First-principles data

Task: estimate the r2SCAN+rVV10 result for MoO2Cl2 adsorbed on a full inhibitor layer of hexanethiol (bound by HexSH → C6H13* + S* + ½ H2; 2.6 per nm²), less one molecule per cell, on bare Mo(110) slab (slab cell with a surface area of 1.54 nm²) (remark: the inhibitors move aside, over an unknown barrier).
Answer: closest O···Mo contact, O of the molecule to Mo of the surface 2.02 angstrom, d_min(Mo_mol–Mo_surf) 2.42 angstrom, precursor Mo height above the top non-hydrogen atom of the undisturbed layer -4.1 angstrom and net Bader charge of the adsorbed molecule -1.89 e